Calculations on PtIr<sub>3</sub>B (P3m1, #156) with DFT-r2SCAN yield a net spin moment of 0.00 Bohr magnetons per atom.
Calculations on PtLi<sub>2</sub>P (R-3m, #166) with DFT-r2SCAN yield a net spin moment of 0.00 Bohr magnetons per atom.
Calculations on Ag<sub>4</sub>Pd<sub>2</sub>Sr (I4/mmm, #139) with DFT-r2SCAN yield a net spin moment of 0.00 Bohr magnetons per atom.
With DFT-r2SCAN, we obtain for Fe<sub>3</sub>Nb<sub>3</sub>C (Fd-3m, #227) a net spin moment of 0.88 Bohr magnetons per atom.
With DFT-r2SCAN, we obtain for ordered Ba<sub>1.5</sub>Sr<sub>0.5</sub>NF (Cm, #8) a net spin moment of 0.00 Bohr magnetons per atom.
Calculations on IrSr<sub>2</sub>N<sub>2</sub> (I4/mmm, #139) with DFT-r2SCAN yield a net spin moment of 0.00 Bohr magnetons per atom.
With DFT-HSE06, we obtain for Pb<sub>2</sub>BO<sub>3</sub>F (Cm, #8) a net spin moment of 0.00 Bohr magnetons per atom.
With DFT-r2SCAN, we obtain for BaSrPdO3 (Imm2) a net spin moment of 0.00 Bohr magnetons per atom.
Calculations on monoclinic zinc diarsenide with r2SCAN+rVV10 yield a net spin moment of 0.00 Bohr magnetons per atom.
Calculations on CePbBa<sub>2</sub>O<sub>6</sub> (R-3, #148) with r2SCAN+rVV10 yield a net spin moment of 0.00 Bohr magnetons per atom.
Calculations on ZnPb<sub>4</sub>O<sub>5</sub> (I-4, #82) with DFT-r2SCAN yield a net spin moment of 0.00 Bohr magnetons per atom.
Calculations on Sc<sub>3</sub>AsO<sub>6</sub> (I2<sub>1</sub>3, #199) with r2SCAN+D4 yield a net spin moment of 0.00 Bohr magnetons per atom.
Calculations on LuTiO3Br (C2/m) with optB86b-vdW yield a net spin moment of 0.00 Bohr magnetons per atom.
With DFT-PBEsol, we obtain for Al<sub>4</sub>Ni<sub>2</sub>LaSi (Immm, #71) a net spin moment of 0.00 Bohr magnetons per atom.
With DFT-r2SCAN, we obtain for ScHfZr2 (P-6m2) a net spin moment of 0.00 Bohr magnetons per atom.
With DFT-HSE06, we obtain for BeZn<sub>3</sub>Te<sub>4</sub> (I-42m, #121) a net spin moment of 0.00 Bohr magnetons per atom.
Calculations on silver metagermanate (P2<sub>1</sub>2<sub>1</sub>2<sub>1</sub>, #19) with DFT-r2SCAN yield a net spin moment of 0.00 Bohr magnetons per atom.
With DFT-PBEsol, we obtain for PtTcB (P-3m1, #164) a net spin moment of 0.00 Bohr magnetons per atom.
With r2SCAN+rVV10, we obtain for CaY2BiPo2 (P-3m1) a net spin moment of 0.00 Bohr magnetons per atom.
With DFT-r2SCAN, we obtain for NaK<sub>2</sub>Cl<sub>3</sub> (Cmmm, #65) a net spin moment of 0.00 Bohr magnetons per atom.
With r2SCAN+rVV10, we obtain for Y6C2I7 (C2/m) a net spin moment of 0.05 Bohr magnetons per atom.
Calculations on brucite-type zinc dihydroxide with r2SCAN+D4 yield a net spin moment of 0.00 Bohr magnetons per atom.
With DFT-r2SCAN, we obtain for calcium pentafluoroaluminate (P2<sub>1</sub>/m, #11) a net spin moment of 0.00 Bohr magnetons per atom.
With DFT-r2SCAN, we obtain for OsTa (Pmma, #51) a net spin moment of 0.00 Bohr magnetons per atom.